Calculated properties

hexagonal RbGa(HPO₃)₂ [P6₃mc, hexagonal] was studied in r2SCAN, where its avg. Bader vol. (Rb) equals 25.4 Å3, its avg. Bader vol. (Ga) equals 6.7 Å3, its avg. Bader vol. (H) equals 8.8 Å3, its avg. Bader vol. (P) equals 3.6 Å3 and its avg. Bader vol. (O) equals 15.3 Å3. Within r2SCAN, hexagonal GdCdGa [P6̄2m, hexagonal] is found to have a number of electrons in occupied 5d states per Gd atom of 2.3, a mean energy of the filled gadolinium 5d states measured from the Fermi level of -2.19 eV, a number of electrons in occupied 4f states per Gd atom of 7.0, a mean energy of the filled gadolinium 4f states measured from the Fermi level of -5.69 eV, a number of electrons in occupied 4d states per Cd atom of 9.9 and a mean energy of the filled cadmium 4d states measured from the Fermi level of -9.34 eV. Within r2SCAN, monoclinic ZrAgAu [P2₁/m, monoclinic] is found to have an avg. Bader vol. (Zr) of 14.5 Å3, an avg. Bader vol. (Ag) of 18.9 Å3 and an avg. Bader vol. (Au) of 22.8 Å3. Within r2SCAN, V3Co2Ga2 [R-3m] is found to have a worst-axis resistivity scaling figure of merit ρ0 × λ of 38.1 ×10⁻¹⁶ Ω m². Within r2SCAN, hexagonal DyCuGe [P6₃mc, hexagonal] is found to have a G-modulus of 56.5 GPa, a Young's modulus of 141 GPa, a Poisson's ratio of 0.25, a D_calc of 8.84 g/cm3, a bulk modulus (K) of 83.4 GPa and a Ranganathan–Ostoja-Starzewski anisotropy index of 1.6. Within HSE06, monoclinic NaMnBr₄ [C2/c, monoclinic] is found to have a calculated minimum direct band gap of 1.55 eV. Within r2SCAN, monoclinic RbNiRhS₃ [P2₁/m, monoclinic] is found to have an E_form of -0.76 eV/atom. Within r2SCAN with spin–orbit coupling, monoclinic C₃H₅N₉O₄ [P2₁/m, monoclinic] is found to have a magnitude of the valence-band spin splitting of 0.00 meV, a k-linear spin-splitting coefficient of the valence band of 0.00 eV Å, a spin splitting ΔCB of 0.00 meV and a conduction band spin splitting parameter αc of 0.00 eV Å. tetragonal AlTa₂O₆ [P4₂/mnm, tetragonal] was studied in HSE06, where its calculated minimum direct band gap equals 1.54 eV. triclinic C₂H₁₆N₂Na₄O₁₆P₄Zn [P1̄, triclinic] was studied in r2SCAN+rVV10, where its C11 equals 103 GPa, its C12 equals 18.7 GPa, its C13 equals 36.3 GPa, its C22 equals 98.0 GPa, its C23 equals 18.1 GPa and its C33 equals 92.1 GPa. Within r2SCAN, Y4Fe4Co12B3C [P-6m2] is found to have an E_form of -0.21 eV/atom. Within r2SCAN+U, triclinic Li₇FeO₅F [P1, triclinic] is found to have an effective valence band density of states (300 K) of 3e+20 per cm³, an energy separation to the next valence band of the same spin of 0.03 eV and an energy separation between the spin-up and spin-down valence-band maxima of 0.02 eV. Within r2SCAN, monoclinic La₄FeAu [C2/c, monoclinic] is found to have an average net Bader charge per La atom of 0.83 e, an average net Bader charge per Fe atom of -1.39 e and an average net Bader charge per Au atom of -1.92 e. Within r2SCAN, orthorhombic V₁₂RuSi₃ [Pmmm, orthorhombic] is found to have an avg. Bader vol. (V) of 11.1 Å3, an avg. Bader vol. (Ru) of 20.0 Å3 and an avg. Bader vol. (Si) of 17.7 Å3. Cs2SeO3 [P-3m1] was studied in r2SCAN shifted to the HSE06 gap, where its n∞ equals 1.68, its optical dielectric constant equals 2.81, its n(589 nm) equals 1.70, its static electronic birefringence equals 0.073, its birefringence at a wavelength of 589 nm equals 0.078 and its constringence equals 40. Within r2SCAN, hexagonal LaScGa₄ [P6/mmm, hexagonal] is found to have an E_form of -0.67 eV/atom. Within r2SCAN, Co5IrGa6 [Cmmm] is found to have a logarithmic derivative of the magnetic moment with respect to volume of 2.62 and a bulk modulus (K) of 188 GPa. Within r2SCAN+rVV10, trigonal GeP [P3̄m1, trigonal] is found to have a number of electrons in occupied 4s states per Ge atom of 1.3, a mean energy of the filled germanium 4s states measured from the Fermi level of -10.47 eV, a number of electrons in occupied 4p states per Ge atom of 2.5, a number of electrons in occupied 3p states per P atom of 3.5 and a mean energy of the filled phosphorus 3p states measured from the Fermi level of -4.13 eV. Experiment gives Hg0.25Cd0.75Te (alloy, F-43m) an optical gap of 1.15 eV (film, electrodeposited as x = 0.72, annealed at 300 C with Hg loss, optical absorption). cubic ordered Hg₀.₂₅Cd₀.₇₅Te [P4̄3m, cubic] was studied in HSE06, where its calculated bandgap energy equals 1.12 eV. Within r2SCAN, tetragonal LaRhAsF [P4/nmm, tetragonal] is found to have an E_form of -2.24 eV/atom. Within r2SCAN+rVV10, tetragonal Tl₂SeBr₆ [I4/m, tetragonal] is found to have an average net Bader charge per Tl atom of 0.74 e, an average net Bader charge per Se atom of 0.86 e and an average net Bader charge per Br atom of -0.39 e. Within r2SCAN, hexagonal Y₅Sc [P6̄2m, hexagonal] is found to have a G-modulus of 29.2 GPa, a Young's modulus of 71.6 GPa, a Poisson's ratio of 0.23, a D_calc of 4.21 g/cm3, a bulk modulus (K) of 43.5 GPa and a Ranganathan–Ostoja-Starzewski anisotropy index of 0.10. Within r2SCAN, monoclinic Ca₂IrSn₂ [C2/m, monoclinic] is found to have an avg. Bader vol. (Ca) of 14.9 Å3, an avg. Bader vol. (Ir) of 31.1 Å3 and an avg. Bader vol. (Sn) of 33.1 Å3. KThSb2Se6 [P21/c] was studied in r2SCAN+rVV10, where its centroid of the occupied Sb 5s PDOS (E_VBM = 0) equals -8.66 eV, its number of electrons in occupied 5p states per Sb atom equals 2.5, its number of electrons in occupied 4p states per Se atom equals 4.5 and its centroid of the occupied Se 4p PDOS (E_VBM = 0) equals -2.82 eV. Within r2SCAN+rVV10, CsK2CuS2 [Pnnm] is found to have a number of electrons in occupied 5p states per Cs atom of 6.0, a centroid of the occupied Cs 5p PDOS (E_VBM = 0) of -8.78 eV, a number of electrons in occupied 3p states per K atom of 6.0, a centroid of the occupied K 3p PDOS (E_VBM = 0) of -13.91 eV, a number of electrons in occupied 3d states per Cu atom of 9.8 and a centroid of the occupied Cu 3d PDOS (E_VBM = 0) of -1.46 eV. monoclinic Ni₃OF₅ [P2/m, monoclinic] was studied in r2SCAN+U, where its DOS effective mass md* of the conduction band equals 5.5 m0, its effective density of states in the conduction band at 300 K equals 3.3e+20 per cm³, its energy separation to the next conduction band of the same spin equals 0.01 eV, its absolute energy difference between the majority- and minority-spin conduction band edges equals 3.38 eV, its hole eff. mass equals 3.5 m0 and its valence band DOS mass equals 4.9 m0. triclinic Sr₄Bi₃F₁₇ [P1, triclinic] was studied in r2SCAN, where its E_above_hull equals 0.0 meV/atom, its crystal binding energy relative to isolated atoms equals 4.65 eV/atom, its D_calc equals 6.29 g/cm3 and its spin-orbit-corrected formation energy per atom equals -3.366 eV/atom. MAX-phase Sc₂GaC was studied in r2SCAN, where its absorption cross section per particle volume (C_abs/V) for a small sphere immersed in water, 400 to 700 nm equals 23 μm²/μm³ and its absorption cross section per particle volume (C_abs/V) for a small sphere immersed in water, 700 to 1350 nm equals 5.6 μm²/μm³. Within r2SCAN+U, cubic CaEuFeNbO₆ [F4̄3m, cubic] is found to have an absorption cross section per particle volume (C_abs/V) for a small sphere immersed in water, 400 to 700 nm of 1.8 μm²/μm³ and an absorption cross section per particle volume (C_abs/V) for a small sphere immersed in water, 700 to 1350 nm of 3.2 μm²/μm³. Within r2SCAN, Y2RhAuC [P4/mmm] (remark: metallic, and in good metals electrons carry most of the heat) is found to have a K/μ of 2.10, a longitudinal elastic wave velocity (vl) of 4.88 km s⁻¹, a transverse sound velocity of 2.63 km s⁻¹, a Debye-averaged speed of sound of 2.94 km s⁻¹, a TD of 327 K and a minimum lattice contribution to the thermal conductivity of 0.79 W m-1 K-1. rhombohedral CaTiO₃ [R3̄, rhombohedral] was studied in r2SCAN, where its in-plane (ab) hole effective mass equals 2.2 m0 and its effective mass of holes in the c direction equals 14 m0. orthorhombic Tl₂AgNbS₄ [Fddd, orthorhombic] was studied in r2SCAN+rVV10, where its D_calc equals 5.77 g/cm3.